[ωB97M-V//r²SCAN+rVV10] fluorinated α-Al2O3(0001), with 10.2 F per nm², ligand transfer F* + Ga(NMe2)3 → NMe2* + GaF(NMe2)2, which hands NMe2 to a top Al atom (originally bonded to 2 O and 2 F), 1.37 nm² cell (remark: r2SCAN+rVV10 missed its lab check on barriers; a higher saddle may lie on the way; a lower path may exist; the saddle may be that of another motion; the starting site has a lower form): activation barrier (from the adsorbed state) = 1.64 eV, transition-state energy (relative to the separated reactants) = -0.79 eV, reverse barrier (from the adsorbed products) = 1.10 eV, overall barrier (largest rise from any state to a later one, desorption included) = 2.46 eV